SnPbSi2Ge4 [Fmm2] by LDA (remark: doubtful: it includes the strain energy of another functional's geometry) → excess enthalpy over a mechanical mixture of Pmm2 SnSiGe2 and Pmm2 PbSiGe2 1.092 meV per atom